Computed values

We ran RPBE ΔSCF on r2SCAN+rVV10 geometries on a C atom (in C6H15O3Si; bonded to 2 H, O and C; C-O 1.44 Å, C-C 1.51 Å; one of 2 alike) of reacted Si(OEt)4 (split into C6H15O3Si (on W) and C2H5O (on W)) on W(110) (clean surface) (θ = 0.88 nm⁻²) (remark: not checked against measurements; other products may be lower) and found that its core-level C 1s binding-energy shift (relative to C bonded to 2 H, O and C in gaseous Si(OEt)4, after adding the adsorbate-free surface's work function) is -0.95 eV.